{"formula": "VBr⁺ formation from gas-phase VBr2 (e⁻ + VBr2 → VBr⁺ + Br + 2e⁻)", "xc": "r2SCAN-D4//ωB97X-D3(BJ)", "remark": "not checked against measurements; an electronic state is unsure", "thermodynamic energy threshold E_thr at 0 K [eV]": 11.53}
{"formula": "amorphous InGaZnO_x (In/Ga/Zn molar ratio 3/1/2)", "case": "Ga atom (bonded to 4 O; 2.34 Å from the defect) at interstitial H (charge -1; as H on metal; nearest metals Zn at 1.8 Å, In at 1.8 Å, Ga at 2.3 Å, Zn at 2.6 Å and In at 3.5 Å)", "xc": "DFT-r2SCAN", "remark": "such values missed their lab check; a learned potential made the glass; usually not the lowest form at this charge", "⁷¹Ga quadrupolar coupling constant C_Q [MHz]": 19.5, "asymmetry parameter of the nuclear quadrupole interaction": 0.70}
{"formula": "neutral Li atom interacting with a neutral Cd atom in vacuum", "case": "lowest-energy spin-unrestricted solution found", "xc": "scalar-relativistic r2SCAN", "expectation value of S² at a separation of 2.4 Å": 0.76, "expectation value of S² at a separation of 2.6 Å": 0.76}
{"formula": "bare C54-TiSi2(001)", "case": "S atom (in SH; bonded to H, and to Si and Ti of the surface) of reacted H2S (split into SH (on Si and Ti) and H (on Si and Ti)), coverage 0.64 per nm²", "xc": "r2SCAN ΔSCF on r2SCAN+rVV10 geometries", "remark": "its lab check passed, but had no case like this; the thin slab distorts; the surface is metastable, as it has a lower form; other products may be lower", "Fermi-referenced S 2p3/2 XPS binding energy calibrated to a single measured peak [eV]": 162.53}
{"formula": "Σ9 (110)/(-7-78)[1-10] asymmetric tilt grain boundary in bcc Ta", "xc": "DFT-r2SCAN", "remark": "not checked against measurements", "bulk work of separation W_sep for the same planes as the GB [J/m^2]": 5.54}
{"formula": "gas-phase reaction GeH3(OiPr) → GeH4 + Me2CO", "xc": "transition-state theory on CCSD(T)//PBE0-D3(BJ)", "remark": "not checked against measurements", "common logarithm of the unimolecular rate coefficient in the high-pressure limit (s⁻¹), 200 °C": -16.6, "common logarithm of the unimolecular rate coefficient in the high-pressure limit (s⁻¹), 300 °C": -11.5, "common logarithm of the unimolecular rate coefficient in the high-pressure limit (s⁻¹), 400 °C": -7.8}
{"formula": "interstitial H in a non-crystalline In-Ga-Zn mixed oxide (In:Ga:Zn = 1:1:2 by moles of metal)", "case": "162-atom supercell, sample 5", "xc": "HSE06 (relaxed in HSE06) + transition-state theory with r2SCAN prefactors", "remark": "a learned potential made the glass; the activation energy is too high, to judge by measurements", "activation energy for defect diffusion (charge +1, 100–400 °C) [eV]": 1.30, "log D_0 (base 10, D_0 in cm²/s) from the Arrhenius relation D = D_0 exp(-E_a/kT), q = +1, 100 to 400 °C": -1.4}
{"formula": "dissociation of adsorbed CCCC into 2 adsorbed C2 on the Al-terminated Al3Ta(110) surface", "xc": "harmonic transition-state theory on RPBE//rev-vdW-DF2", "base-10 logarithm of the forward reaction rate constant in s⁻¹ at 200 °C": 6.0, "base-10 logarithm of the forward reaction rate constant in s⁻¹ at 300 °C": 7.4, "base-10 logarithm of the forward reaction rate constant in s⁻¹ at 400 °C": 8.3}
{"formula": "gas-phase ligand exchange Ir(MeCp)(cod) + Al(CH3)3 → Ir(CH3)(cod) + Al(MeCp)(CH3)2", "case": "cod: 1,5-cyclooctadiene", "xc": "ωB97X-D3(BJ)", "length of the newly formed Al–C bond in the second product [Å]": 2.25, "Mayer bond order (MBO) of the newly formed Al–C bond in the second product": 1.84, "partial atomic charge of aluminum in the second product (Hirshfeld method) [e]": 0.49}
{"formula": "lone molybdenum adatom at a close-packed step on Mo(110) whose edge has tantalum in every second site", "xc": "transition-state theory on RPBE with r2SCAN+rVV10's prefactor", "remark": "the same calculation in r2SCAN+rVV10 missed its lab check on barriers; the added element's arrangement is assumed; the prefactor is assumed, and may be tenfold off", "single-path rate of adatom descent at the step via atomic exchange at 25 °C [s⁻¹]": 0.13, "single-path rate of adatom descent at the step via atomic exchange at 100 °C [s⁻¹]": 58, "single-path rate of adatom descent at the step via atomic exchange at 250 °C [s⁻¹]": 61000, "single-path rate of adatom descent at the step via atomic exchange at 400 °C [s⁻¹]": 2.9e+06}
{"formula": "zinc-blende indium monoarsenide", "case": "point defect C_As", "xc": "HSE06 + a hydrogenic model with r2SCAN's band mass", "remark": "spin-orbit coupling matters here, and is left out; this method missed its lab check", "acceptor level (−/0) above E_v [eV]": 0.02, "acceptor level (−/0) below E_c [eV]": 0.40}
{"formula": "neutral Br atom interacting with a neutral W atom in vacuum", "case": "lowest-energy spin-unrestricted solution found", "xc": "scalar-relativistic r2SCAN", "excess of α over β electrons at an interatomic distance of 0.35 Å": 1, "excess of α over β electrons at an interatomic distance of 0.4 Å": 1, "excess of α over β electrons at an interatomic distance of 0.45 Å": 3, "excess of α over β electrons at an interatomic distance of 0.5 Å": 1, "excess of α over β electrons at an interatomic distance of 0.6 Å": 1, "excess of α over β electrons at an interatomic distance of 0.7 Å": 1}